Ta3W6NbMo2 (Immm) by DFT (r2SCAN) -> lattice constant a 4.511 Å, lattice constant b 9.081 Å, lattice constant c 9.613 Å, density 16.28 g/cm³, mean distance to the nearest neighbour 2.753 Å